formula	case	theory	remark	total energy referenced to the bulk monoclinic (P21/c) crystal and isolated H₂O molecules at T = 0 K [meV per cation]
unsupported (110) nanosheet comprising 6 cationic layers of t-HfO₂ (P42/nmc)	planes indexed using lattice constants 3.6, 3.6, 5.2 Å, after adsorption of 2 H₂O on each face of the 26 Å² cell	r2SCAN on r2SCAN+rVV10 geometries	not checked against measurements; it may have no barrier to the lower form; only metastable	70.9
a free-standing (001) film of 6 cation layers cut from monoclinic (P21/c) ZrO2	with 3 H2O taken up on each face per 27 Å² cell	r2SCAN+rVV10	not checked against measurements	-146.2
vacuum-separated Hf₀.₅Zr₀.₅O₂ (100) slab containing 6 cation layers and constructed from the monoclinic structure (space group P21/c)	alternating Hf/Zr layers, coverage of 1 H₂O per 27 Å² surface cell on each side	LDA on r2SCAN+rVV10 geometries	not checked against measurements	189.2